First-principles data

cubic CaMgO2 (calcium magnesium oxide) (Fd-3m) by PBEsol (remark: doubtful: it includes the strain energy of another functional's geometry) => E_form -2.84 eV atom⁻¹
Ge3S2Te (I4/mmm) by r2SCAN+rVV10 => E_form -0.09 eV atom⁻¹
monoclinic ordered Hf0.25Ti0.75O2 (C2/m) by PBEsol => E_form -3.25 eV atom⁻¹
Fe3RhCo2 (Pmma) by PBE => E_form -0.04 eV atom⁻¹
trigonal YScInN3 (yttrium scandium indium nitride) (P3m1) by PBE (remark: doubtful: it includes the strain energy of another functional's geometry) => E_form -1.07 eV atom⁻¹
trigonal VTaNbC3 (vanadium tantalum niobium carbide) (P3m1) by vdW-DF (remark: doubtful: it includes the strain energy of another functional's geometry) => E_form -0.61 eV atom⁻¹
hexagonal TlCuI3 (thallium copper iodide) (P63/mmc) by SevenNet-l3i5 (machine-learned potential) => E_form -0.36 eV atom⁻¹
orthorhombic Ba3LaTaAl3O12 (Amm2) by vdW-DF-C09 => E_form -3.41 eV atom⁻¹
Zr2S3Se (P3m1) by vdW-DF-cx (remark: doubtful: it includes the strain energy of another functional's geometry) => E_form -1.77 eV atom⁻¹
tetragonal Cs2PbSnI6 (cesium lead tin iodide) (P4/m) by LDA => E_form -1.27 eV atom⁻¹
elpasolite Cs2LiLaBr6 (Fm-3m) by PBEsol => E_form -1.99 eV atom⁻¹
orthorhombic ordered W0.5Mo0.5O3 (Pmma), Pmma ordering, 33% unlike pairs by PBEsol => E_form -2.10 eV atom⁻¹
AgTlTe (Pnma) by PBEsol => E_form -0.17 eV atom⁻¹; vs measured: formation enthalpy -62.8 kJ/mol (298 K, EMF)
TaNbO5 (P2/m) by PBEsol => E_form -2.77 eV atom⁻¹
monoclinic Ge2SiN4 (Cc) by PBE (remark: doubtful: it includes the strain energy of another functional's geometry) => E_form -0.24 eV atom⁻¹
monoclinic Ge3Hf3N8 (Pm) by LDA => E_form -0.93 eV atom⁻¹
rhombohedral ordered Ta0.625Nb0.375C (R-3m) by MACE-MPA-0 (machine-learned potential) => E_form -0.61 eV atom⁻¹
orthorhombic AuSn2Sb2 (gold tin antimonide) (C222) by SevenNet-l3i5 (machine-learned potential) => E_form 0.00 eV atom⁻¹
GeHfCSn (P3m1) by PBE (remark: doubtful: it includes the strain energy of another functional's geometry) => E_form 0.19 eV atom⁻¹
Al6P5As (Pm) by PET-OMAD-S (machine-learned potential) => E_form -0.54 eV atom⁻¹
Ta2NiS5 (tantalum nickel sulfide), isolated sheet by r2SCAN => E_form -1.08 eV atom⁻¹
baddeleyite-type TiO2 by PBEsol => E_form -3.14 eV atom⁻¹; vs measured: TiO2 (phase not stated): formation enthalpy -218 kcal/mol (291 K, crystalline)
tetragonal WTeO6 (P4mm) by r2SCAN (remark: doubtful: it includes the strain energy of another functional's geometry) => E_form -1.57 eV atom⁻¹
orthorhombic TiP2S6 (Fdd2) by r2SCAN (remark: doubtful: it includes the strain energy of another functional's geometry) => E_form -0.72 eV atom⁻¹
rhombohedral Bi2RuFeO6 (bismuth ruthenium iron oxide) (R3) by AM05 => E_form -1.05 eV atom⁻¹
monoclinic In4BSb5 (Cm) by PET-OMat-S (machine-learned potential) => E_form 0.09 eV atom⁻¹
rhombohedral CsYF4 (cesium yttrium fluoride) (R-3m) by PET-MAD-S 1.6+D3(BJ) (machine-learned potential) => E_form -4.01 eV atom⁻¹
monoclinic SnCdZn4O6 (tin cadmium zinc oxide) (Cm) by PBE => E_form -1.23 eV atom⁻¹
tetragonal BaSrTiSnO6 (I-4) by PBEsol => E_form -2.80 eV atom⁻¹
cubic LaLuAl2O6 (lanthanum lutetium aluminum oxide) (Fm-3m) by PBEsol => E_form -3.32 eV atom⁻¹
double perovskite LiSr2ReO6 (Fm-3m) by MACE-MPA-0 (machine-learned potential) => E_form -2.48 eV atom⁻¹
hexagonal intermetallic LaAu2 (P6/mmm) by r2SCAN => E_form -0.90 eV atom⁻¹